Calculated properties

crystal	case	functional	remark	+3/+1 thermodynamic transition level with respect to the VBM of bixbyite In₂O₃ [eV]
an O vacancy with added H near the interface of amorphous Al2O3 on bixbyite In2O3(001)	1.9 Å into the amorphous Al2O3 from interface 1	HSE06 hybrid DFT	one site in one model; one charge is only metastable; the passivant doesn't stay bonded at the defect; includes a wider rearrangement of the stack; its depth differs with its charge; this method missed its lab check	3.75